Within DFT-PBEsol, an As substitutional on Si (As<sub>Si</sub>) (11-fold site) in hexagonal dinickel silicide (P-62m) (site fraction 1/9) (remark: doubtful: the average over energy may be far from the value at the Fermi level itself, and can even change the other way) is found to have an electronic DOS in a window of about ±0.4 eV centered on the Fermi energy of 0.357 states/eV per atom.
Within HISS, Nb2Fe3Co (R-3m) (remark: doubtful: the cell isn't fully relaxed) is found to have an electronic DOS in a window of about ±0.4 eV centered on the Fermi energy of 0.469 states/eV per atom, a near-E<sub>F</sub> spin polarization of 38.35 % and a maximum atom-resolved spin moment of 3.370 Bohr magnetons.
Within DFT-r2SCAN, neutral Rh on the Ge site (Rh<sub>Ge</sub>) (site 1 of 3) in tetragonal La<sub>2</sub>Ir<sub>3</sub>RhGe<sub>4</sub> (P-4m2) (periodic cell with 30 atoms) is found to have an electronic DOS in a window of about ±0.4 eV centered on the Fermi energy of 0.532 states/eV per atom.
orthorhombic CoGa<sub>2</sub> (Fddd) was studied in DFT-r2SCAN, where its electronic DOS in a window of about ±0.4 eV centered on the Fermi energy equals 0.579 states/eV per atom.
A Ge substitutional on Sb (Ge<sub>Sb</sub>) in monoclinic Y<sub>4</sub>SbAsSe<sub>2</sub> (P2/m) (site fraction 1/4) was studied in r²SCAN+SOC, where its electronic DOS in a window of about ±0.4 eV centered on the Fermi energy equals 0.325 states/eV per atom.
Pt substituting for Si in Ti5Si3 (P63/mcm) (1 in 12) was studied in r²SCAN+SOC, where its electronic DOS in a window of about ±0.4 eV centered on the Fermi energy equals 0.712 states/eV per atom.
C15 TaCo<sub>2</sub> was studied in DFT-PBEsol, where its electronic DOS in a window of about ±0.4 eV centered on the Fermi energy equals 1.396 states/eV per atom, its near-E<sub>F</sub> spin polarization equals -10.28 % and its maximum atom-resolved spin moment equals 0.300 Bohr magnetons.
Within r²SCAN+SOC, a neutral Zn interstitial in SrZn4Si3 (P4/mmm) (32-atom cell) is found to have an electronic DOS in a window of about ±0.4 eV centered on the Fermi energy of 0.195 states/eV per atom.
Within DFT-HSE06, a Ru substitutional on Si (Ru<sub>Si</sub>) in hexagonal Co<sub>3</sub>Si (P6<sub>3</sub>/mmc) (site fraction 1/6) is found to have an electronic DOS in a window of about ±0.4 eV centered on the Fermi energy of 0.553 states/eV per atom.
Within DFT-HSE06, a neutral vanadium-site vacancy (v<sub>V</sub>) (next to 2 Rh and 6 V) in tetragonal V<sub>8</sub>Rh (I4/mmm) (periodic cell with 27 atoms) is found to have an electronic DOS in a window of about ±0.4 eV centered on the Fermi energy of 0.883 states/eV per atom.
Within r²SCAN+SOC, cubic TaPtCu<sub>4</sub> (F-43m) (remark: doubtful: the average over energy may be far from the value at the Fermi level itself, and can even change the other way) is found to have an electronic DOS in a window of about ±0.4 eV centered on the Fermi energy of 0.421 states/eV per atom.
Within DFT-PBEsol, a neutral Al-site vacancy (V<sub>Al</sub>) in triclinic YAu<sub>8</sub>Al<sub>4</sub> (P-1) (periodic cell with 26 atoms) is found to have an electronic DOS in a window of about ±0.4 eV centered on the Fermi energy of 0.372 states/eV per atom.
orthorhombic NbMoSSe<sub>3</sub> (Pmm2) was studied in rVV10, where its electronic DOS in a window of about ±0.4 eV centered on the Fermi energy equals 0.539 states/eV per atom.
Within OFR2, orthorhombic ordered PtGe<sub>0.5</sub>Si<sub>0.5</sub> (Pmc2<sub>1</sub>) is found to have an electronic DOS in a window of about ±0.4 eV centered on the Fermi energy of 0.262 states/eV per atom.
An In substitutional on Zn (In<sub>Zn</sub>) in hexagonal Ta<sub>4</sub>ZnC<sub>2</sub>P (P-6m2) (site fraction 1/4) was studied in r²SCAN+rVV10, where its electronic DOS in a window of about ±0.4 eV centered on the Fermi energy equals 0.318 states/eV per atom.
orthorhombic Ni<sub>6</sub>AgIn<sub>4</sub>Bi (Imm2) was studied in optB86b-vdW, where its electronic DOS in a window of about ±0.4 eV centered on the Fermi energy equals 0.553 states/eV per atom.
tetragonal Sc<sub>3</sub>TiIr<sub>4</sub> (P4/mmm) was studied in DFT-r2SCAN, where its electronic DOS in a window of about ±0.4 eV centered on the Fermi energy equals 0.474 states/eV per atom.
Within HSEsol, tetragonal Fe<sub>5</sub>GaAl<sub>2</sub> (I4/mmm) (remark: doubtful: the cells may be in different spin or electronic states, so their differences needn't come from the stated change) is found to have an electronic DOS in a window of about ±0.4 eV centered on the Fermi energy of 0.369 states/eV per atom, a near-E<sub>F</sub> spin polarization of -37.02 % and a maximum atom-resolved spin moment of 2.782 Bohr magnetons.
Within DFT-r2SCAN, Al6Sb5As (P-62m) is found to have an electronic DOS in a window of about ±0.4 eV centered on the Fermi energy of 0.318 states/eV per atom, a Hill shear modulus of 21.54 GPa, a VRH-averaged elastic modulus E of 58.50 GPa, an excess enthalpy over a mechanical mixture of P63/mmc AlAs and P63/mmc AlSb of 12.70 meV per atom, a ν<sub>H</sub> of 0.358 and a longitudinal sound velocity v<sub>l</sub> (polycrystalline) of 4.330 km s⁻¹.
Cd substituting for Mg (next to 3 Ca, 1 Mg and 12 Zn) in CaMg3Zn8 (Cm) (1 in 9) was studied in r²SCAN+SOC, where its electronic DOS in a window of about ±0.4 eV centered on the Fermi energy equals 0.285 states/eV per atom.
Within r²SCAN+SOC, hexagonal Mg<sub>3</sub>Ru<sub>3</sub>Ga<sub>2</sub>B (P-62m) is found to have an electronic DOS in a window of about ±0.4 eV centered on the Fermi energy of 0.502 states/eV per atom.
Within HSEsol, orthorhombic ordered BaLaSb<sub>0.25</sub>As<sub>0.75</sub> (Amm2) is found to have an electronic DOS in a window of about ±0.4 eV centered on the Fermi energy of 0.714 states/eV per atom and an excess enthalpy over a mechanical mixture of I4/mmm BaLaSb and I4/mmm BaLaAs of 6.442 meV per atom.
orthorhombic TiMo (Pmmn) was studied in DFT-PBEsol, where its electronic DOS in a window of about ±0.4 eV centered on the Fermi energy equals 1.037 states/eV per atom.
A neutral Si-site vacancy (V<sub>Si</sub>) in tetragonal PtAl<sub>4</sub>Si (P4/mmm) (periodic cell with 24 atoms) was studied in DFT-PBEsol, where its electronic DOS in a window of about ±0.4 eV centered on the Fermi energy equals 0.311 states/eV per atom.
V substituting for Ti in Ti3Pt (Pm-3n) (1 in 24) was studied in DFT-PBEsol, where its electronic DOS in a window of about ±0.4 eV centered on the Fermi energy equals 1.151 states/eV per atom.
tetragonal Y<sub>2</sub>IrNi<sub>3</sub>As<sub>4</sub> (P-4m2) was studied in DFT-HSE06, where its electronic DOS in a window of about ±0.4 eV centered on the Fermi energy equals 0.331 states/eV per atom.
L11 PtCu was studied in DFT-PBEsol, where its electronic DOS in a window of about ±0.4 eV centered on the Fermi energy equals 0.534 states/eV per atom.
Within DFT-HSE06, orthorhombic PtAgF<sub>4</sub> (Fmmm) (remark: doubtful: the cells may be in different spin or electronic states, so their differences needn't come from the stated change) is found to have an electronic DOS in a window of about ±0.4 eV centered on the Fermi energy of 0.335 states/eV per atom.
monoclinic Ag<sub>5</sub>CuAl<sub>4</sub> (Pm) was studied in DFT-r2SCAN, where its electronic DOS in a window of about ±0.4 eV centered on the Fermi energy equals 0.231 states/eV per atom.
Within DFT-HSE06, a Pb substitutional on Al (Pb<sub>Al</sub>) in A15 Mo<sub>3</sub>Al (Pm-3n) (site fraction 1/8) is found to have an electronic DOS in a window of about ±0.4 eV centered on the Fermi energy of 0.395 states/eV per atom.
Ca2Au4AgGa3 (P-4m2) was studied in DFT-r2SCAN, where its electronic DOS in a window of about ±0.4 eV centered on the Fermi energy equals 0.382 states/eV per atom.
hexagonal Zr<sub>5</sub>Al (P-62m) was studied in LAK, where its electronic DOS in a window of about ±0.4 eV centered on the Fermi energy equals 0.794 states/eV per atom.